{"formula": "cubic AcMgNi₄", "sg": "#216", "xc": "r²SCAN", "bulk modulus [GPa]": 107}